Calculated properties

scalar-relativistic LDA gives a pair of neutral Ge and Zr atoms in vacuum (lowest-lying state found, central collision (b = 0), energy in the centre-of-mass frame) (remark: not checked against measurements) a closest-approach distance at 1 eV of 1.789 Å, a closest-approach distance at 3 eV of 1.720 Å, a closest-approach distance at 10 eV of 1.569 Å, a closest-approach distance at 30 eV of 1.356 Å, a closest-approach distance at 100 eV of 1.087 Å and a closest-approach distance at 300 eV of 0.839 Å.